Compound & Symmetry & System & Functional & Remark & Result \\
\hline
orthorhombic Co3La2 & #64 & -1% biaxial strain parallel to (001) & PBEsol & - & longest distance from La to its first shell of neighbours 3.557 Å; strain normal to the (001) plane 1.619 % \\
TiSi3O8 & P-4m2 & - & PBEsol & doubtful & electron effective mass 3.25 m_e \\